DFT results

Q: What does r2SCAN, against HSE06's band edges give for Nb replacing Cu (Nb_Cu) in orthorhombic Cu2GeTeS2 (#44)?
A: The EC − ED is 0.58 eV, the distance of the deepest charge transition level from the closer band edge is 0.42 eV, the defect luminescence band maximum is 0.41 eV and the classical capture barrier is 0.30 eV.

Task: estimate the r2SCAN, against HSE06's band edges result for interstitial Ag in Y3Si6N11 (P4bm).
Answer: EC − ED 0.84 eV, acceptor ionization energy 3.58 eV and distance of the deepest charge transition level from the closer band edge 0.84 eV

Q: What does r2SCAN, against HSE06's band edges give for the Be interstitial (Be_i) in orthorhombic Mg2GeSiN4 (#31)?
A: The EC − ED is 1.16 eV and the distance of the deepest charge transition level from the closer band edge is 1.16 eV.

Q: What does r2SCAN, against HSE06's band edges give for interstitial H in RbAg3S2 (C2/m)?
A: The EC − ED is 0.11 eV, the distance of the deepest charge transition level from the closer band edge is 0.11 eV, the acceptor ionization energy is 1.04 eV and the formation energy of interstitial H⁺ with the Fermi level at the valence band maximum is 0.47 eV.

Q: What does r2SCAN, against HSE06's band edges give for the F interstitial (F_i) in monoclinic HfO2 (#14)?
A: The EC − ED is 4.04 eV, the acceptor ionization energy is 1.64 eV and the distance of the deepest charge transition level from the closer band edge is 1.64 eV.

Q: What does r2SCAN, against HSE06's band edges give for a Si self-interstitial (Si_i) in protoenstatite (MgSiO3)?
A: The EC − ED is 2.75 eV, the acceptor ionization energy is 5.33 eV and the distance of the deepest charge transition level from the closer band edge is 2.75 eV.

Task: estimate the r2SCAN, against HSE06's band edges result for Sc on Hf's site in HfTaN3 (Pnma).
Answer: EC − ED 0.51 eV, acceptor ionization energy 0.01 eV and distance of the deepest charge transition level from the closer band edge 0.01 eV

Task: estimate the r2SCAN, against HSE06's band edges result for the Cl interstitial (Cl_i) in bixbyite In2O3 (#206).
Answer: EC − ED 0.88 eV, distance of the deepest charge transition level from the closer band edge 0.88 eV and acceptor ionization energy 1.81 eV

Task: estimate the r2SCAN+rVV10, against HSE06's band edges result for the Mg interstitial (Mg_i) in rhombohedral ZrSnO3 (#148).
Answer: EC − ED 1.61 eV and distance of the deepest charge transition level from the closer band edge 1.34 eV

Q: What does r2SCAN, against HSE06's band edges give for interstitial N in In3GaO6 (Ia-3)?
A: The EC − ED is 0.77 eV and the distance of the deepest charge transition level from the closer band edge is 0.79 eV.

Q: What does r2SCAN, against HSE06's band edges give for the Ni interstitial (Ni_i) in triclinic Ga3AlO6 (#2)?
A: The EC − ED is 1.28 eV and the distance of the deepest charge transition level from the closer band edge is 1.91 eV.

Task: estimate the r2SCAN+rVV10, against HSE06's band edges result for Zn replacing In (Zn_In) in rhombohedral In6SnBr8 (#148).
Answer: EC − ED 1.02 eV, acceptor ionization energy 1.77 eV and distance of the deepest charge transition level from the closer band edge 1.02 eV

Q: What does r2SCAN, against HSE06's band edges give for the N interstitial (N_i) in rhombohedral La6WO12 (#148)?
A: The EC − ED is 2.75 eV, the acceptor ionization energy is 2.57 eV and the distance of the deepest charge transition level from the closer band edge is 2.00 eV.

Q: What does r2SCAN+rVV10, against HSE06's band edges give for Cr replacing Ge (Cr_Ge) in monoclinic PdGeS3 (#12)?
A: The EC − ED is 1.92 eV, the acceptor ionization energy is 1.65 eV and the distance of the deepest charge transition level from the closer band edge is 0.57 eV.

Q: What does r2SCAN, against HSE06's band edges give for Tc replacing Bi (Tc_Bi) in orthorhombic Bi24V2O41 (#16)?
A: The EC − ED is 0.60 eV and the distance of the deepest charge transition level from the closer band edge is 1.02 eV.

Q: What does r2SCAN, against HSE06's band edges give for Rh replacing Cu (Rh_Cu) in monoclinic Cu2ZnGeTeS3 (#8)?
A: The EC − ED is 0.64 eV, the distance of the deepest charge transition level from the closer band edge is 0.49 eV and the defect luminescence band maximum is 0.51 eV.